According to DFT-HSE06, the Mn_Ga–V_Ga pair in wurtzite GaN (charge +1, spin 2, about C1 symmetry, nucleus: Ga with 4 N at 1.93 to 1.95 Å, 5.17 Å from the atom with the most spin) (remark: a state with opposed spins is lower; the ground state is unsure; the isotropic part lacks core polarization) has a smallest-magnitude principal value of the ⁶⁹Ga hyperfine tensor of -24.4 MHz, a ⁶⁹Ga A-tensor eigenvalue of intermediate magnitude of -24.9 MHz and a largest-magnitude principal value of the ⁶⁹Ga hyperfine tensor of -25.4 MHz.